Computed values

a-InGaZnO (In:Ga:Zn = 5:1:6), O vacancy holding one H (charge 0; as H on metal; the missing O was bonded to 2 In and 2 Zn; nearest metals In at 1.7 Å, In at 2.1 Å, Zn at 2.5 Å, Zn at 2.7 Å and Zn at 2.9 Å) by HSE06 (remark: not checked against measurements; a learned potential made the glass; it may ionize in a larger cell) → energy relative to the average of the two neighboring charge states (positive if this form is never stable) 1.08 eV
a-InGaZnO (In:Ga:Zn = 2:1:2), interstitial H (charge 0; as H on metal; nearest metals Zn at 1.7 Å, Ga at 2.0 Å, In at 2.9 Å, In at 3.0 Å and Ga at 3.2 Å) by HSE06 (remark: not checked against measurements; a learned potential made the glass; the structure isn't a minimum in HSE06) → E(q) − ½[E(q−1) + E(q+1)], positive when this form is never stable, hydride only at -1 2.32 eV
amorphous In-Zn mixed oxide with a molar In-to-Zn ratio of 1:2, O vacancy with one H 2.4 Å away (charge 0; as H on metal; the missing O was bonded to 2 In and 1 Zn; the metals nearest to the vacant site are In at 1.8 Å, Zn at 1.8 Å, In at 2.4 Å, In at 3.1 Å and Zn at 3.7 Å) by HSE06 (remark: not checked against measurements; a learned potential made the glass) → energy relative to the average of the two neighboring charge states (positive if this form is never stable) 0.95 eV
a-InGaZnO4 obtained at a quenching rate of 3 K ps⁻¹, O vacancy with one H 2.8 Å away (charge 0; as H on metal; the missing O was bonded to 1 Ga and 3 Zn; the metals nearest to the vacant site are Zn at 1.9 Å, In at 2.2 Å, Zn at 2.6 Å, Zn at 2.7 Å and Zn at 3.1 Å) by HSE06 (remark: not checked against measurements; a learned potential made the glass; it may ionize in a larger cell) → energy relative to the average of the two neighboring charge states (positive if this form is never stable) 1.43 eV
a-InGaZnO (In:Ga:Zn = 1:1:2), O vacancy holding one H (charge 0; as H on metal; the missing O was bonded to 2 Ga and 1 Zn; nearest metals Ga at 1.5 Å, Zn at 2.0 Å, In at 3.0 Å, Zn at 3.2 Å and Zn at 3.3 Å) by HSE06 (remark: not checked against measurements; a learned potential made the glass) → energy relative to the average of the two neighboring charge states (positive if this form is never stable) 0.96 eV
a-InGaZnO (In:Ga:Zn = 10:1:1), O vacancy holding one H (charge 0; as H on metal; the missing O was bonded to 2 In and 1 Ga; nearest metals Ga at 2.1 Å, In at 2.4 Å, In at 2.8 Å, In at 3.2 Å and In at 3.5 Å) by HSE06 (remark: not checked against measurements; a learned potential made the glass; it may ionize in a larger cell) → energy relative to the average of the two neighboring charge states (positive if this form is never stable) 1.63 eV
amorphous In-Zn mixed oxide with a molar In-to-Zn ratio of 1:3, interstitial H (charge 0; as H on metal; nearest metals Zn at 1.8 Å, Zn at 1.8 Å, Zn at 2.4 Å, Zn at 3.0 Å and Zn at 3.1 Å) by HSE06 (remark: not checked against measurements; a learned potential made the glass; the structure isn't a minimum in HSE06) → E(q) − ½[E(q−1) + E(q+1)], positive when this form is never stable, hydride only at -1 2.37 eV
amorphous In-Zn mixed oxide with a molar In-to-Zn ratio of 1:1, O vacancy (charge +1; the missing O was bonded to 1 In and 3 Zn; nearest metals In at 1.7 Å, Zn at 2.2 Å, Zn at 2.4 Å, Zn at 2.9 Å and Zn at 3.3 Å) by HSE06 (remark: not checked against measurements; a learned potential made the glass; it may ionize in a larger cell) → energy relative to the average of the two neighboring charge states (positive if this form is never stable) 0.87 eV